Calculated properties

With HSE06, we obtain for Ta2Nb2Pt (Cm, monoclinic) (+2.4% uniaxial strain parallel to [010]) a density of states within about 0.2 eV of the Fermi level of 0.612 states/eV per atom, an energy relative to the unstrained cell of 5.127 meV/atom and a uniaxial stress, positive in tension of 4.114 GPa.

Calculations on ZrScRh10 (C2/m) (-2.25% uniaxial strain along [100]) with PET-OMAD-S (machine-learned potential) yield a volume of 14 Å³ per atom.

Calculations on silicon carbide (P-6m2, hexagonal) (-3% uniaxial strain parallel to [0001]) with HSE12 yield a calculated smallest direct gap of 2.993 eV. In experiments on unstrained SiC (3C, F-43m), the smallest direct gap is 6.0 eV (298 K).

With r2SCAN+D4, we obtain for SrLi2O2 (I4_1/amd, tetragonal) a lowest optical phonon at the zone centre (negative if imaginary) of -107.8 cm⁻¹, a mean electronic relative permittivity of 3.203, a long-wavelength refractive index (mean over directions) of 1.790 and a birefringence (extraordinary less ordinary index) of -0.044.

Calculations on NaAlSnS4 (I-4, tetragonal) with PBEsol yield a volume of 25 Å³ per atom.

Calculations on ordered In0.25Ga0.5Al0.25P (P-42m, tetragonal) (under biaxial strain of -0.5% in the (001) plane) with GFN1-xTB (tight binding) yield a volume of 23 Å³ per atom.

With GFN1-xTB (tight binding), we obtain for ordered In0.25Ga0.75P0.75As0.25 (R3m, rhombohedral) ((0001) biaxial strain, ε_∥ = -1.5%, ε_⊥ = 0) an energy relative to the unstrained cell of 5.340 meV/atom and a mean in-plane stress, positive in tension of -2.525 GPa.

Calculations on Rb2GeCl2Br4 (C2/m, monoclinic) with LDA (remark: doubtful) yield a hole mass (harmonic mean over directions) of 1.032 m_e.

Calculations on Ru2Al3 (I4/mmm) (+1.12% shear strain between [100] and [001]) with vdW-DF-C09 yield a density of states within about 0.2 eV of the Fermi level of 0.285 states/eV per atom, an energy relative to the unstrained cell of 0.648 meV/atom and a shear stress of 1.338 GPa.

With BEEF-vdW, we obtain for K2CaSnS4 (P2/m, monoclinic) a volume of 26 Å³ per atom.

With r2SCAN, we obtain for Au5Ag (P2/m) a density of states within about 0.4 eV of the Fermi level of 0.275 states/eV per atom.

Calculations on CaY3 (P-6m2) with PET-OMat-S (machine-learned potential) yield a volume of 35 Å³ per atom.

Calculations on ordered Sn0.5Si0.5HfO4 (Immm, orthorhombic) with HSE06 yield a formation energy of -2.8 eV per atom.

With r2SCAN+rVV10, we obtain for PdPtNi2GeSi (P4mm) (-1.6% uniaxial strain along [110]) a density of states within about 0.2 eV of the Fermi level of 0.168 states/eV per atom, an energy relative to the unstrained cell of 2.654 meV/atom and a uniaxial stress, positive in tension of -4.194 GPa.

With r2SCAN, we obtain for CaZnAl (P4/nmm, tetragonal) a density of states within about 0.2 eV of the Fermi level of 0.463 states/eV per atom, a resistivity times mean free path, ρλ (mean over directions) of 15.29 10⁻¹⁶ Ω m² and a resistivity times mean free path, ρλ (in the basal plane) of 11.45 10⁻¹⁶ Ω m².

Calculations on TiRuPtCu (Pmmm, orthorhombic) with PBEsol yield a bulk modulus of 236 GPa.

With PET-MAD-S 1.6 (machine-learned potential), we obtain for ordered Sc2S2Te0.5Se0.5 (C2/m, monoclinic) a volume of 24 Å³ per atom.

Calculations on FeIr5 (Cmmm, orthorhombic) (-1.2% uniaxial strain parallel to [100]) with HSE06 yield a volume of 14 Å³ per atom.

With PBEsol, we obtain for BaAgSn3 (I4mm) (on the lattice of BaCuSn3) a lowest optical phonon at the zone centre (negative if imaginary) of 56.09 cm⁻¹.

Calculations on Sn2TiSe6 (R-3, rhombohedral) with HSE06+D3(BJ) yield a volume of 24 Å³ per atom.

Calculations on InAl2P3 (Imm2, orthorhombic) with SevenNet-0 (machine-learned potential) yield a volume of 22 Å³ per atom.

With r2SCAN, we obtain for Al2TeSe4 (I4/m, tetragonal) (under uniaxial strain of -3% in the [110] direction, other dimensions fixed) a static dielectric constant of 16.

With PBEsol, we obtain for YPd3P (I4mm) a volume of 17 Å³ per atom.

Calculations on ordered LiBeP0.5As0.5 (P-6m2, hexagonal) with PBEsol yield a formation energy of -0.5 eV per atom.